Computed values

Q: What does r2SCAN+rVV10 give for C2/m Ni3Sn4(001) on F-43m AlSb(100) (remark: this method failed a lab check: work of separation)?
A: The ideal work of separation is 1.36 J m⁻².

Q: What does HSE06 with spin–orbit coupling give for a Si0.0625Ge0.9375/Si0.875Ge0.03125Sn0.09375 heterostructure, coherently strained to (001)-oriented Si?
A: The E_c(second layer) - E_c(first layer) is -0.383 eV, the E_v(first layer) - E_v(second layer) is 0.563 eV, the calculated energy gap of the first layer is 0.498 eV and the calculated energy gap of the second layer is 0.678 eV.